Calculated properties

H interstitial in low-density amorphous InGaZnO₄ (5.53 g/cm³) by HSE (remark: a learned potential made the glass; not checked against measurements; leaves out levels buried in the valence band; some of its traps are shallow in r2SCAN, and may ionise in a larger cell) -> standard deviation over sites of the filled Kohn-Sham defect level (charge -1, as a hydroxyl beside two trapped electrons) 0.40 eV